First-principles data

1. rhodochrosite (MnCO3) (R-3c): GGA-PBEsol maximum atom-resolved spin moment 4.124 μ_B; vs experimental value: ordered moment 5 μB (calcite, for Mn)
2. NaBiCl$_4$, nanosheet, +2% in-plane biaxial strain: GGA-PBEsol EA 4.8 eV